Calculated properties

Within DFT-PBEsol, the ordered Cs0.5Rb0.5H(11-20) surface [R-3m] (10.7 Å film) is found to have an ionization potential of 3.0 eV. The (110) surface of KH [Fm-3m] (7.9 Å film) was studied in DFT-HSE06, where its ionization potential equals 4.1 eV. Within PET-OMat-S (machine-learned potential), a neutral Ta antisite on the Fe site (TaFe) in TaFe2 [Fd-3m] (24-atom cell, Fe-rich) is found to have a ΔEf of 1.6 eV. AgCuAs2Te2 [Pmn2_1] was studied in DFT-PBEsol, where its density of states N(E) averaged over approximately EF ± 0.4 eV equals 0.248 states/eV per atom.